Formula & Theory & Remark & Interfacial work of separation [J m-2] & Work of adhesion (capped at twice the metal surface energy) [J m-2] & Contact angle [deg] \\
\hline
TiAl(101) on TiO2-ended SrTiO3(001) (cubic perovskite structure) & r²SCAN+rVV10 & this method failed a lab check: a work of adhesion's change between two substrates & 2.05 & 2.05 & 90.0 \\